First-principles data

Q: What does RPBE give for the Σ3 (112)[1-10] symmetric tilt grain boundary in fluorite CoSi2 with Ti at the Si site (0.96 solutes per nm² of boundary) (remark: not checked against measurements)?
A: The energy of segregation from the same kind of site in bulk CoSi2 to the most stable site (negative if bound) is -0.61 eV.